- As1 Cs1 Ge1 Rh4 Si1 in Pmmm: r²SCAN enthalpy of formation -0.66 eV atom⁻¹